Computed values

the Hf + Hf system (two neutral atoms in free space) (lowest-lying electronic state obtained) was studied in scalar-relativistic r2SCAN, where its HOMO level at 0.4 Å separation equals -3.33 eV, its HOMO level at 0.45 Å separation equals -2.76 eV, its HOMO level at 0.5 Å separation equals -5.03 eV, its HOMO level at 0.6 Å separation equals -5.27 eV, its HOMO level at 0.7 Å separation equals -5.95 eV and its HOMO level at 0.8 Å separation equals -4.95 eV.